| formula | space group | experiment | method | remark | result |
|---|---|---|---|---|---|
| LaIrGeSi | Cmcm | - | r2SCAN | - | average volume of lanthanum atoms by Bader partitioning 21.3 Å3; average volume of iridium atoms by Bader partitioning 24.1 Å3; average volume of germanium atoms by Bader partitioning 23.0 Å3; average volume of silicon atoms by Bader partitioning 11.9 Å3 |
| RbPbBiO3 | P21/m | - | r2SCAN | - | nearest-neighbour bond length d(Bi–O) 2.08 angstrom; nearest-neighbour bond length d(Pb–O) 2.25 angstrom; nearest-neighbour bond length d(Rb–O) 2.87 angstrom |
| fcc TbH3 | - | - | r2SCAN | - | small-sphere absorption in water over the 400–700 nm range 13 μm²/μm³; small-sphere absorption in water over the 700–1350 nm range 3.5 μm²/μm³ |
| RbVCl6 | C2/m | - | r2SCAN+rVV10 | - | me* 2.90 m_0 |
| C7H4BrN | P21/c | - | r2SCAN+rVV10 | - | Vzz(N) -8.06 ×10²¹ V/m²; electric field gradient asymmetry η at the nitrogen nucleus 0.14; modulus of the nitrogen nuclear quadrupole coupling e²Qq/h 3.99 MHz; highest-frequency N NQR line 3.13 MHz; Vzz(Br) 75.7 ×10²¹ V/m²; electric field gradient asymmetry η at the bromine nucleus 0.08 |
| Nb-Mn-Pt compound NbMnPt2 | P4/mmm | - | r2SCAN | - | ε″ (interband, 3 eV) 27; ε″ (interband, 5 eV) 8.8 |
| nickel cobalt selenide Ni5CoSe12 | C2/m | - | r2SCAN+rVV10 | - | magnetic moment per atom 0.00 μB per atom |
| ThCr2Si2-type TlCo2S2 | I4/mmm | - | r2SCAN | - | ε″ (interband, 3 eV) 7.2; ε″ (interband, 5 eV) 8.5 |
| Ni-In-Ga compound NiInGa2 | Cmcm | - | r2SCAN | - | ρλ product along the least favorable axis 16.2 ×10⁻¹⁶ Ω m² |
| barium platinum arsenide Ba3PtAs4 | Immm | - | r2SCAN+rVV10 | - | shear modulus G 22.7 GPa; elastic modulus 59.4 GPa; Poisson's coefficient ν 0.31; D_calc 6.30 g/cc; bulk modulus 51.9 GPa; universal anisotropy factor AU 0.44 |
| La6Au2ON | P21/c | - | r2SCAN+rVV10 | - | lanthanum 5d density of states at the Fermi energy per eV per lanthanum atom 0.76; lanthanum 4f density of states at the Fermi energy per eV per lanthanum atom 0.073; gold 5d density of states at the Fermi energy per eV per gold atom 0.087; oxygen 2p density of states at the Fermi energy per eV per oxygen atom 0.025; nitrogen 2p density of states at the Fermi energy per eV per nitrogen atom 0.049 |
| barium strontium vanadium fluoride BaSr2VF8 | P2/m | - | r2SCAN+U shifted to the HSE06 gap | - | long-wavelength index of refraction 1.51; high-frequency dielectric constant 2.28; index of refraction at 589 nm 1.52; zero-frequency electronic birefringence Δn(0) 0.011; birefringence at a wavelength of 589 nm 0.011; Abbe's number 82 |
| Ta6Ru5Pd | Immm | - | r2SCAN | - | wavelength of the dip in reflectivity 740 nm; R_min at the reflectivity dip 52 % |
| Li4PoO4 | Cmcm | - | r2SCAN shifted to the HSE06 gap | - | long-wavelength index of refraction 2.02; high-frequency dielectric constant 4.07; index of refraction at 589 nm 2.10; zero-frequency electronic birefringence Δn(0) 0.124; birefringence at a wavelength of 589 nm 0.136; Abbe's number 15 |
| LaTa3O9 | Pnma | LaTa3O9 (perovskite): band gap = 3.87 eV | HSE06 | - | calculated E_gap 4.33 eV |
| CaPu(PO4)2 | C2/m | - | r2SCAN | - | formation energy -2.96 eV per atom |
| W-Pd compound WPd8 | I4/mmm | - | r2SCAN | - | ρλ product along the least favorable axis 12.1 ×10⁻¹⁶ Ω m² |
| Na4Ni5(PO4)2(P2O7)2 | P21/c | - | r2SCAN+U | - | VB effective density of states at 300 K 1.8e+20 per cm³; ΔE to next VB (same spin) 0.00 eV; magnitude of the VBM offset between spin channels 0.19 eV |
| ScPd2Si2 | P4/nmm | - | r2SCAN | - | average volume of scandium atoms by Bader partitioning 11.8 Å3; average volume of palladium atoms by Bader partitioning 20.1 Å3; average volume of silicon atoms by Bader partitioning 14.3 Å3 |
| Rh4AlSi3 | R3 | - | r2SCAN | - | bulk modulus B 217 GPa |
| CrGa12Al6 | P-1 | - | r2SCAN | - | chromium 3d density of states at the Fermi energy per eV per chromium atom 0.84; gallium 4s density of states at the Fermi energy per eV per gallium atom 0.088; gallium 4p density of states at the Fermi energy per eV per gallium atom 0.25; aluminum 3p density of states at the Fermi energy per eV per aluminum atom 0.19 |
| Li3Fe(CO3)(PO4) | P21/m | - | r2SCAN+U | - | largest sphere-integrated spin magnetisation 3.41 μB |
| Nb6CP2 | C2/m | - | r2SCAN | - | lightness (L*) 79; CIELAB a* 1; color parameter b* 2; chroma C* 2 |
| Sc-Rh-In compound Sc8RhIn3 | P63mc | - | r2SCAN | - | ωp 0.95 eV; root mean square (RMS) electron velocity on the Fermi surface 1.98 ×10⁵ m/s; ρλ 118 ×10⁻¹⁶ Ω m²; minimum plasma energy ħω_p 0.77 eV; maximum plasma energy ħω_p 1.02 eV; ρλ product along the best axis 104 ×10⁻¹⁶ Ω m² |
| Sc-W-Ni compound Sc2WNi9 | P4/mmm | - | r2SCAN | - | average volume of scandium atoms by Bader partitioning 9.3 Å3; average volume of tungsten atoms by Bader partitioning 13.5 Å3; average volume of nickel atoms by Bader partitioning 12.6 Å3 |
| Sc-Ag-Sn compound ScAgSn | P63mc | - | r2SCAN | - | 11 component of the elastic stiffness tensor in Voigt notation 154 GPa; 12 component of the elastic stiffness tensor in Voigt notation 81.6 GPa; 13 component of the elastic stiffness tensor in Voigt notation 45.5 GPa; 33 component of the elastic stiffness tensor in Voigt notation 119 GPa; 44 component of the elastic stiffness tensor in Voigt notation 46.6 GPa |
| iron platinum oxide Fe2Pt2O7 | Fd-3m | - | r2SCAN+U | - | ΔE to next VB (same spin) 0.34 eV |
| holmium scandium sulfide HoScS3 | Pnma | - | HSE06 | 4f levels left out | calculated minimum direct band gap 2.96 eV |
| BiVO4 | Cmcm | - | r2SCAN + SOC | - | valence-band spin splitting 0.00 meV; k-linear spin-splitting coefficient of the valence band 0.00 eV Å; SOC-induced conduction-band spin splitting 0.00 meV; coefficient α of the linear-in-k spin splitting in the conduction band 0.00 eV Å |
| LiScGeO4 | Pnma | - | r2SCAN | - | electron occupation of the 2p subshell per oxygen atom 5.1; centre of gravity of the occupied O 2p states with respect to the top of the valence band -1.91 eV |
| Ca2SiS4 | Ama2 | - | r2SCAN | - | Vzz(Si) 0.63 ×10²¹ V/m²; electric field gradient asymmetry η at the silicon nucleus 0.65 |
| Pd-Al compound Pd2Al5 | C2/c | - | r2SCAN | - | average QTAIM charge of Pd -3.33 e; average QTAIM charge of Al 1.33 e |